Calculated properties

According to HSE06 on r²SCAN geometries, diamond-cubic Ge (Fd-3m) with 3.12% of its atoms replaced by In (1.4×10²¹ cm⁻³) (non-SOC calculation, ordered array of neutral impurities, host at its undoped r2SCAN lattice constants, conduction band edge defined at L) (remark: this method missed its lab check; the band edge that is followed isn't the host's outermost in this method) has a calculated Eg(charged) − Eg(neutral) for the undoped host with as many holes in jellium of -0.017 eV.

According to LAK on r²SCAN geometries, β-Ga₂O₃:Si (C2/m, [Si] = 9.5×10²⁰ cm⁻³, on 2.5% of Ga sites) (periodically repeated neutral dopants, site with 4 O neighbors, r2SCAN lattice constants of the pristine host, no SOC) (remark: the same calculation in HSE06 missed its lab check) has a calculated change in Eg on adding as many electrons to the undoped host in jellium of -0.005 eV, a blue shift of the absorption edge of the undoped host at the same electron concentration in jellium of 1.024 eV, an optical effective mass for the same electron doping modelled by a uniform neutralising background instead of dopants of 0.427 m₀ and a bare plasma energy of the jellium-doped host at the same electron density of 1.75 eV.

According to LAK on r²SCAN geometries, β-Ga2O3 (C2/m) with Cl on 2.78% of the O sites (1.6×10²¹ cm⁻³) (periodic array of neutral dopants, site beside 3 Ga (1 of them tetrahedral), at the undoped r2SCAN lattice, site symmetry m, no spin-orbit coupling) (remark: the same calculation in HSE06 missed its lab check) has a calculated change in Eg on adding as many electrons to the undoped host in jellium of -0.009 eV, a blue shift of the absorption edge of the undoped host at the same electron concentration in jellium of 1.345 eV, an optical effective mass for the same electron doping modelled by a uniform neutralising background instead of dopants of 0.482 m₀ and a bare plasma energy of the jellium-doped host at the same electron density of 2.13 eV.

According to LAK on r²SCAN geometries, In-doped 4H-SiC (P6₃mc, 1.0×10²¹ cm⁻³, 2.08% of Si sites substituted) (uncharged dopants in a regular array, each on a hexagonal site next to 4 carbon atoms, r2SCAN lattice as before doping, 3m symmetry at the dopant, SOC ignored) (remark: the same calculation in HSE06 missed its lab check; another form is close in energy, and other methods may prefer it) has a calculated Eg(charged) − Eg(neutral) for the undoped host with as many holes in jellium of 0.026 eV, an optical effective mass of the undoped host with the same number of holes in a jellium background of 1.07 m₀ and an unscreened plasma energy of the undoped host at the same hole concentration with a jellium background of 1.14 eV.